First-principles data

At the LAK on r²SCAN geometries level, InAlP2 (P-4m2) with S on 3.12% of the P sites (6.8×10²⁰ cm⁻³) (ordered alloy, periodic array of neutral dopants, at the undoped r2SCAN lattice, no spin-orbit coupling) (remark: not checked against measurements) shows an energy of the conduction valley at 0.21 of the way from Γ to Z relative to the band edge (undoped host) of 0.137 eV, a change on doping in the energy of the conduction valley at 0.21 of the way from Γ to Z relative to the band edge of -0.006 eV, an energy of the conduction valley at R relative to the band edge (undoped host) of 0.323 eV and a change on doping in the energy of the conduction valley at R relative to the band edge of -0.067 eV.
At the LAK on r²SCAN geometries level, C-substituted InAlP2 (P-4m2, 6.25% of Al atoms replaced, dopant density 6.8×10²⁰ cm⁻³) (chemically ordered alloy, neutral supercell dopants, host r2SCAN lattice constants, m site symmetry, SOC neglected) (remark: not checked against measurements; another form is close in energy, and other methods may prefer it) shows an energy of the conduction valley at 0.21 of the way from Γ to Z relative to the band edge (undoped host) of 0.137 eV, a change on doping in the energy of the conduction valley at 0.21 of the way from Γ to Z relative to the band edge of 0.035 eV, an energy of the conduction valley at R relative to the band edge (undoped host) of 0.323 eV and a change on doping in the energy of the conduction valley at R relative to the band edge of -0.202 eV.